| crystal | symmetry | functional | result |
|---|---|---|---|
| NdTlSe2 | R-3m, No. 166 | HSE06+D3 | theoretical density 7.19 g/cc; energy above the convex hull of competing phases -3 meV atom⁻¹ |
| MgBa4O5 | Cmc2_1, No. 36 | r2SCAN | theoretical density 5.41 g/cc; energy above the convex hull of competing phases 71 meV atom⁻¹; cohesive energy (E_coh) 5.14 eV atom⁻¹ |